Computed values

Compound  Symmetry  System  Theory  Remark  Result
MgCr2O4  Cmcm  F substituting for O (next to 3 Cr and 2 Mg), 1 in 24  PBEsol  not the ground state  net spin magnetisation per cell 35 Bohr magnetons; highest spin moment of any atom 2.462 Bohr magnetons
ZrTiGe  #46  -  AM05  -  electronic DOS in a window of about ±0.4 eV centered on the Fermi energy 0.697 states/eV per atom
WC-type ZrSe  #187  -  PBEsol  -  theoretical bandgap 0.00 eV
TiNiGe  #129  -  LDA  -  electronic DOS in a window of about ±0.4 eV centered on the Fermi energy 0.552 states/eV per atom
Pt$_{3}$GaO$_{8}$  #166  mercury replacing gallium, 1 in 4  PET-OMat-S (machine-learned potential)  doubtful: it includes the strain energy of another functional's geometry  substitution energy E$_{sub}$ 5.05 eV
In3AlN3P  P3m1  C substituting for N (next to 1 Al), 1 in 12  HSE06  -  substitution energy E$_{sub}$ 2.34 eV
SrPdSi3  I4mm  -  r2SCAN-L  -  electronic DOS in a window of about ±0.4 eV centered on the Fermi energy 0.332 states/eV per atom
ruthenium monoboride  #187  nickel replacing ruthenium, 1 in 18  r2SCAN  -  lattice constant a 2.861 Å; unit cell dimension c 2.822 Å; average distance from the dopant site to its 6 nearest neighbors 2.174 Å; change in average atomic volume -0.468 %
Y4GaAsS2  P2/m, No. 10  neutral As vacancy, 32-atom cell, from the pure elements  HSE06  doubtful: it includes the strain energy of another functional's geometry  formation energy 3.73 eV
HfZrSe4I4  P1  -  BEEF-vdW  -  conduction-band effective mass 1.74 mₑ
Ru$_{3}$Ir$_{2}$Cu$_{2}$Al$_{3}$  #2  -  optB88-vdW  -  electronic DOS in a window of about ±0.4 eV centered on the Fermi energy 0.896 states/eV per atom
211 MAX phase Hf$_{2}$AlC  -  (10$\bar{1}$0) slab, 11.2 Å film  vdW-DF3-opt2  doubtful: it includes the strain energy of another functional's geometry  surface energy per unit area 2.67 J/m²
Mg$_{3}$Ir$_{2}$RhIn$_{3}$  #189  neutral vacancy on the indium sublattice, 27-atom cell, from the pure elements  PBEsol  doubtful  formation energy 2.08 eV
Sc2SnO2  I4/mmm  -  r2SCAN  -  electronic DOS in a window of about ±0.2 eV centered on the Fermi energy 0.182 states/eV per atom; G$_{VRH}$ 31.53 GPa; E$_{Hill}$ 83.59 GPa; C$_{11}$ 159.1 GPa; C$_{12}$ 82.01 GPa; C$_{13}$ 31.89 GPa
Nb$_{2}$Mo$_{3}$Se$_{10}$  #8  2D slab, 1 layer  r2SCAN+D3(BJ)  -  mean nearest-neighbor separation 2.546 Å; geometric thickness (center to center of the outermost atoms) 3.388 Å; lattice constant a 3.371 Å; cell length b 29.16 Å
TiSn$_{2}$PtS$_{8}$  #10  neutral vacancy on the sulfur sublattice (next to 2 Sn and 1 Ti), 24-atom cell, from the pure elements  LDA  doubtful: it includes the strain energy of another functional's geometry  formation energy 1.29 eV
CsP$_{2}$H$_{3}$O$_{6}$  #2  neutral vacancy on the oxygen sublattice (site 2 of 6), 24-atom cell, from the pure elements  WC  doubtful: it includes the strain energy of another functional's geometry  formation energy 3.57 eV
Ga6P5As  P31m  (10-10) surface, 11.6 Å film  r2SCAN  -  ionization potential 5.55 eV
Bi$_{2}$TeSe$_{2}$  #8  -  GFN1-xTB (tight binding)  -  bulk modulus K 46 GPa
Li$_{8}$IrO$_{6}$  #148  -  PBEsol  -  electronic DOS in a window of about ±0.4 eV centered on the Fermi energy 0.336 states/eV per atom; DOS spin polarization near E$_{F}$ -41.37 %; highest spin moment of any atom 0.510 Bohr magnetons
Ag2ZrCl6  R-3  (10-11) surface, 10.9 Å film  mBEEF  doubtful: it includes the strain energy of another functional's geometry  surface energy per unit area 0.07 J/m²
InGaPSb  #156  -  r2SCAN  -  lattice constant a 4.225 Å; unit cell dimension c 7.091 Å; crystal density 5.110 g/cm³; mean nearest-neighbor separation 2.565 Å; minimum nearest-neighbour distance 2.526 Å
Hg$_{2}$SiTe$_{4}$  #121  (101) slab, 5.6 Å film  PBEsol  -  theoretical bandgap 1.45 eV
TaNb$_{3}$C$_{2}$N$_{2}$  #187  (11$\bar{2}$0) slab, 7.5 Å film  r2SCAN  -  electronic DOS in a window of about ±0.2 eV centered on the Fermi energy 0.580 states/eV per atom